When the 24 Zn atoms in low-density amorphous InGaZnO₄ (5.53 g/cm³) (melt-quench model no. 3, without defects) is calculated with r2SCAN (remark: not checked against measurements; a learned potential made the glass), the standard deviation of the initial-state Zn 1s core-level shift across atoms is 0.32 eV, the lowest Zn 1s binding energy relative to the mean over Zn atoms (initial state) is -0.46 eV and the max. initial-state Zn 1s BE shift (vs. the mean of these Zn atoms) is 0.92 eV.